Relaxed structures from a DFT study of the reaction TiCl3* → TiCl2* + Cl* (further dissociation; following TiCl4 → TiCl3* + Cl*; the grafted Ti is bonded to seven Co of the surface) on bare Co(0001)

They can include metastable forms and reference structures, such as a clean host or a free molecule. Learned potentials proposed many of the starting structures, and made any amorphous part.

A slab (Cl4Co64Ti, net moment 114.3 μB), relaxed in r2SCAN+rVV10 with the first 32 atoms held:
69
Lattice="9.8533 0 0 -4.9267 8.5332 0 0 0 22.5" pbc="T T F"
Co 0 1.422 6
Co 2.463 1.422 6
Co 4.927 1.422 6
Co 7.39 1.422 6
Co -1.232 3.556 6
Co 1.232 3.556 6
Co 3.695 3.556 6
Co 6.158 3.556 6
Co -2.463 5.689 6
Co 0 5.689 6
Co 2.463 5.689 6
Co 4.927 5.689 6
Co -3.695 7.822 6
Co -1.232 7.822 6
Co 1.232 7.822 6
Co 3.695 7.822 6
Co 1.232 0.711 8.001
Co 3.695 0.711 8.001
Co 6.158 0.711 8.001
Co 8.622 0.711 8.001
Co 0 2.844 8.001
Co 2.463 2.844 8.001
Co 4.927 2.844 8.001
Co 7.39 2.844 8.001
Co -1.232 4.978 8.001
Co 1.232 4.978 8.001
Co 3.695 4.978 8.001
Co 6.158 4.978 8.001
Co -2.463 7.111 8.001
Co 0 7.111 8.001
Co 2.463 7.111 8.001
Co 4.927 7.111 8.001
Co 0.035 1.421 10.033
Co 7.367 1.463 10.042
Co 1.23 3.566 10.039
Co 3.689 3.56 10.044
Co 4.925 5.681 10.043
Co 3.668 7.797 10.027
Co 2.458 1.409 10.104
Co 4.899 1.417 10.053
Co -1.249 3.546 10.07
Co 6.172 3.556 10.085
Co -2.468 5.71 10.061
Co -0.01 5.696 10.053
Co 2.456 5.705 10.092
Co -3.692 7.841 10.088
Co -1.231 7.821 10.094
Co 1.241 7.816 10.081
Co 6.16 0.72 11.942
Co 8.617 0.706 11.852
Co 4.935 7.112 11.945
Co 3.704 0.741 12.042
Co -0.006 2.859 11.956
Co 2.462 2.859 11.967
Co 4.914 2.85 11.96
Co -1.241 4.953 11.956
Co 1.217 4.969 11.963
Co 3.699 4.974 11.973
Co 6.152 4.994 11.965
Co 0.037 7.08 12.024
Co 1.197 0.742 12.11
Co -2.493 7.092 12.054
Co 2.476 7.114 12.133
Co 7.371 2.844 12.16
Cl -1.169 7.805 13.867
Ti 8.561 0.728 13.991
Cl 0.858 1.137 14.625
Cl 7.12 2.409 14.587
Cl 2.808 7.214 14.603

A slab (Cl4Co64Ti, net moment 113.9 μB), relaxed in r2SCAN+rVV10 with the first 32 atoms held:
69
Lattice="9.8533 0 0 -4.9267 8.5332 0 0 0 22.5" pbc="T T F"
Co 0 1.422 6
Co 2.463 1.422 6
Co 4.927 1.422 6
Co 7.39 1.422 6
Co -1.232 3.556 6
Co 1.232 3.556 6
Co 3.695 3.556 6
Co 6.158 3.556 6
Co -2.463 5.689 6
Co 0 5.689 6
Co 2.463 5.689 6
Co 4.927 5.689 6
Co -3.695 7.822 6
Co -1.232 7.822 6
Co 1.232 7.822 6
Co 3.695 7.822 6
Co 1.232 0.711 8.001
Co 3.695 0.711 8.001
Co 6.158 0.711 8.001
Co 8.622 0.711 8.001
Co 0 2.844 8.001
Co 2.463 2.844 8.001
Co 4.927 2.844 8.001
Co 7.39 2.844 8.001
Co -1.232 4.978 8.001
Co 1.232 4.978 8.001
Co 3.695 4.978 8.001
Co 6.158 4.978 8.001
Co -2.463 7.111 8.001
Co 0 7.111 8.001
Co 2.463 7.111 8.001
Co 4.927 7.111 8.001
Co 2.47 1.407 10.025
Co 3.689 3.584 10.048
Co 6.159 3.551 10.03
Co -0.017 5.713 10.025
Co -0.014 1.432 10.075
Co 4.919 1.41 10.072
Co 7.383 1.418 10.078
Co 1.208 3.542 10.059
Co -1.219 3.554 10.065
Co -2.47 5.7 10.062
Co 2.491 5.692 10.056
Co 4.914 5.683 10.074
Co -3.693 7.82 10.052
Co -1.238 7.829 10.105
Co 1.221 7.817 10.103
Co 3.688 7.833 10.07
Co 1.225 0.742 11.945
Co 2.484 2.82 11.941
Co 7.37 2.879 11.949
Co 1.223 5.015 11.931
Co 4.952 7.109 11.946
Co 6.167 0.736 12.035
Co 8.625 0.69 12.028
Co 4.916 2.842 11.952
Co -1.217 4.964 11.953
Co 6.169 4.969 11.957
Co -2.503 7.095 12.048
Co 3.692 0.755 12.064
Co -0.019 2.839 12.094
Co 3.705 4.988 12.1
Co -0.001 7.065 12.053
Co 2.447 7.112 12.051
Cl 7.397 0.034 13.899
Ti 1.88 3.951 13.863
Cl -1.26 7.812 13.888
Cl 0.002 2.89 14.634
Cl 3.797 4.984 14.611

A slab (Cl4Co64Ti, net moment 113.9 μB), relaxed in r2SCAN+rVV10 with the first 32 atoms held:
69
Lattice="9.8533 0 0 -4.9267 8.5332 0 0 0 22.5" pbc="T T F"
Co 0 1.422 6
Co 2.463 1.422 6
Co 4.927 1.422 6
Co 7.39 1.422 6
Co -1.232 3.556 6
Co 1.232 3.556 6
Co 3.695 3.556 6
Co 6.158 3.556 6
Co -2.463 5.689 6
Co 0 5.689 6
Co 2.463 5.689 6
Co 4.927 5.689 6
Co -3.695 7.822 6
Co -1.232 7.822 6
Co 1.232 7.822 6
Co 3.695 7.822 6
Co 1.232 0.711 8.001
Co 3.695 0.711 8.001
Co 6.158 0.711 8.001
Co 8.622 0.711 8.001
Co 0 2.844 8.001
Co 2.463 2.844 8.001
Co 4.927 2.844 8.001
Co 7.39 2.844 8.001
Co -1.232 4.978 8.001
Co 1.232 4.978 8.001
Co 3.695 4.978 8.001
Co 6.158 4.978 8.001
Co -2.463 7.111 8.001
Co 0 7.111 8.001
Co 2.463 7.111 8.001
Co 4.927 7.111 8.001
Co 7.362 1.446 10.022
Co 1.224 3.561 10.033
Co -0.011 5.695 10.049
Co 4.931 5.674 10.036
Co 0.023 1.412 10.05
Co 2.462 1.413 10.097
Co 4.91 1.43 10.07
Co -1.25 3.552 10.065
Co 3.696 3.554 10.059
Co 6.154 3.561 10.101
Co -2.479 5.701 10.083
Co 2.462 5.702 10.068
Co -1.23 7.821 10.081
Co 1.233 7.82 10.072
Co 3.67 7.811 10.052
Co -3.683 7.853 10.072
Co 6.183 0.711 11.943
Co 8.589 0.744 11.917
Co 1.221 4.955 11.949
Co 4.945 7.105 11.948
Co 3.711 0.739 12.036
Co -0.01 2.85 11.967
Co 4.884 2.836 12.043
Co 2.459 2.865 11.957
Co -1.223 4.968 11.955
Co 3.691 5.007 11.953
Co 0.019 7.082 12.005
Co 1.208 0.75 12.095
Co 7.415 2.831 12.067
Co 6.147 5.027 12.06
Co -2.505 7.095 12.074
Co 2.448 7.096 12.081
Cl 6.125 3.561 13.888
Cl -1.138 7.796 13.863
Ti 4.267 8.27 13.863
Cl 1.014 1.09 14.644
Cl 2.461 7.084 14.621

A slab (Cl4Co64Ti, net moment 113.8 μB), relaxed in r2SCAN+rVV10 with the first 32 atoms held:
69
Lattice="9.8533 0 0 -4.9267 8.5332 0 0 0 22.5" pbc="T T F"
Co 0 1.422 6
Co 2.463 1.422 6
Co 4.927 1.422 6
Co 7.39 1.422 6
Co -1.232 3.556 6
Co 1.232 3.556 6
Co 3.695 3.556 6
Co 6.158 3.556 6
Co -2.463 5.689 6
Co 0 5.689 6
Co 2.463 5.689 6
Co 4.927 5.689 6
Co -3.695 7.822 6
Co -1.232 7.822 6
Co 1.232 7.822 6
Co 3.695 7.822 6
Co 1.232 0.711 8.001
Co 3.695 0.711 8.001
Co 6.158 0.711 8.001
Co 8.622 0.711 8.001
Co 0 2.844 8.001
Co 2.463 2.844 8.001
Co 4.927 2.844 8.001
Co 7.39 2.844 8.001
Co -1.232 4.978 8.001
Co 1.232 4.978 8.001
Co 3.695 4.978 8.001
Co 6.158 4.978 8.001
Co -2.463 7.111 8.001
Co 0 7.111 8.001
Co 2.463 7.111 8.001
Co 4.927 7.111 8.001
Co 0.018 1.415 10.043
Co 7.366 1.442 10.048
Co 1.224 3.562 10.035
Co 3.695 3.553 10.049
Co 4.919 5.674 10.015
Co 2.461 1.413 10.095
Co 4.909 1.422 10.094
Co -1.249 3.552 10.054
Co 6.154 3.554 10.089
Co -2.467 5.708 10.061
Co -0.002 5.699 10.051
Co 2.457 5.7 10.07
Co -1.227 7.82 10.09
Co 1.235 7.834 10.089
Co 3.672 7.809 10.051
Co -3.683 7.854 10.077
Co 8.616 0.715 11.914
Co 4.954 7.082 11.946
Co 3.672 0.725 12.039
Co 6.188 0.739 12.017
Co -0.023 2.848 11.961
Co 2.461 2.87 11.955
Co 4.905 2.857 12.043
Co -1.238 4.953 11.954
Co 1.218 4.959 11.956
Co 3.707 4.991 11.956
Co 6.152 5.011 11.959
Co 0.024 7.083 12.016
Co 1.199 0.752 12.097
Co 7.388 2.855 12.07
Co -2.501 7.085 12.08
Co 2.445 7.092 12.076
Cl 6.099 2.183 13.914
Cl -1.144 7.772 13.874
Ti 4.318 8.164 13.869
Cl 1.006 1.057 14.646
Cl 2.484 7.004 14.605

A slab (Cl4Co64Ti, net moment 113.9 μB), relaxed in r2SCAN+rVV10 with the first 32 atoms held:
69
Lattice="9.8533 0 0 -4.9267 8.5332 0 0 0 22.5" pbc="T T F"
Co 0 1.422 6
Co 2.463 1.422 6
Co 4.927 1.422 6
Co 7.39 1.422 6
Co -1.232 3.556 6
Co 1.232 3.556 6
Co 3.695 3.556 6
Co 6.158 3.556 6
Co -2.463 5.689 6
Co 0 5.689 6
Co 2.463 5.689 6
Co 4.927 5.689 6
Co -3.695 7.822 6
Co -1.232 7.822 6
Co 1.232 7.822 6
Co 3.695 7.822 6
Co 1.232 0.711 8.001
Co 3.695 0.711 8.001
Co 6.158 0.711 8.001
Co 8.622 0.711 8.001
Co 0 2.844 8.001
Co 2.463 2.844 8.001
Co 4.927 2.844 8.001
Co 7.39 2.844 8.001
Co -1.232 4.978 8.001
Co 1.232 4.978 8.001
Co 3.695 4.978 8.001
Co 6.158 4.978 8.001
Co -2.463 7.111 8.001
Co 0 7.111 8.001
Co 2.463 7.111 8.001
Co 4.927 7.111 8.001
Co 0.012 1.409 10.047
Co 7.361 1.426 10.027
Co 1.225 3.556 10.039
Co 4.922 5.678 10.009
Co 2.457 1.414 10.088
Co 4.918 1.424 10.089
Co 3.693 3.547 10.062
Co 6.147 3.548 10.059
Co -1.238 3.562 10.054
Co -2.466 5.694 10.082
Co -0.012 5.689 10.081
Co 2.456 5.704 10.059
Co -3.688 7.845 10.056
Co -1.232 7.827 10.09
Co 1.226 7.823 10.098
Co 3.668 7.814 10.064
Co 8.597 0.74 11.947
Co 4.957 7.077 11.935
Co 3.668 0.726 12.026
Co 6.206 0.707 12.046
Co -0.015 2.835 11.965
Co 2.441 2.873 11.957
Co 4.924 2.889 12.049
Co 7.414 2.856 11.957
Co 1.252 4.956 11.951
Co 3.71 4.994 11.952
Co 6.125 4.965 11.953
Co -0.014 7.09 12.014
Co 1.227 0.718 12.093
Co -1.249 4.964 12.058
Co -2.476 7.098 12.054
Co 2.446 7.089 12.081
Cl 4.914 1.44 13.874
Cl -1.2 6.385 13.903
Ti 4.339 8.168 13.862
Cl 1.239 0.801 14.623
Cl 2.499 7.026 14.614
